{"formula": "a-InGaZnO4 at a low density of 5.53 g/cm³", "case": "O atom (bonded to 2 In and 1 Ga; 2.97 Å from the defect) at an O vacancy holding one H (charge +1; as H on metal; the missing O was bonded to 2 In and 1 Ga; nearest metals In at 2.1 Å, In at 2.2 Å, Ga at 2.9 Å, Zn at 3.8 Å and Zn at 4.1 Å)", "xc": "HSE06 on r2SCAN geometries", "remark": "such values missed their lab check; a learned potential made the glass", "¹⁷O quadrupole coupling constant (C_Q) [MHz]": 5.23}